| Crystal | Space group | Case | Theory | Remark | Result |
|---|---|---|---|---|---|
| chalcopyrite SnMnAs2 | - | (101) face | the study of adsorption in HSE06 (starting from r2SCAN's structures) | - | E_ads(O) from HSE06 0.61 eV; adsorption energy E_ads of CO calculated with the HSE06 hybrid functional -0.26 eV; difference in adsorption energy (O minus CO) at the HSE06 level 0.87 eV |
| AlAg4Pd5 | Cmmm | (010) face | the study of adsorption in HSE06 (starting from r2SCAN's structures) | - | E_ads(O) from HSE06 2.64 eV |
| GaTi4Se4S4 | F-43m | (100) surface | the study of adsorption in HSE06 (starting from r2SCAN's structures) | - | E_ads(O) from HSE06 0.55 eV; adsorption energy E_ads of CO calculated with the HSE06 hybrid functional -0.55 eV; difference in adsorption energy (O minus CO) at the HSE06 level 1.09 eV |
| ZnCd6Sb2Te4 | C2 | (10-6) face | the study of adsorption in HSE06 (starting from r2SCAN+rVV10's structures) | - | E_ads(O) from HSE06 1.08 eV; E_ads(S) from HSE06 -0.40 eV; ΔΔE_ads(O − S) from HSE06 hybrid DFT 1.47 eV |
| CdSiSb2 | I-42d | (110) surface | the study of adsorption in HSE06 (starting from r2SCAN's structures) | - | E_ads(O) from HSE06 -0.19 eV; E_ads(S) from HSE06 -0.44 eV; ΔΔE_ads(O − S) from HSE06 hybrid DFT 0.26 eV |
| Sc2SiSb | Cmcm | (010) face | the study of adsorption in HSE06 (starting from r2SCAN's structures) | - | E_ads(O) from HSE06 0.04 eV |
| Ag3Ti2C | P-3m1 | (0001) face | the study of adsorption in HSE06 (starting from r2SCAN's structures) | on one of two sides that nearly tie | E_ads(O) from HSE06 2.67 eV |
| Hg2Mo2Ta5Ti2B16 | R-3m | (0001) face | the study of adsorption in HSE06 (starting from r2SCAN's structures) | - | E_ads(O) from HSE06 2.54 eV |